Calculated properties

Q: What does optB88-vdW//rev-vdW-DF2 give for the elementary step CH₃OH* → CH₃O* + H* on CO-covered Mo(110) with 7.1 preadsorbed CO per nm² (supercell area of 1.12 nm²) (remark: the same calculation in rev-vdW-DF2 missed its lab check on clean surfaces' barriers; the barrier may be too high, as the path starts above the reactants' lowest state; any barrier to entering the layer is left out)?
A: The energy of the transition state relative to the gas-phase reactant is -0.74 eV.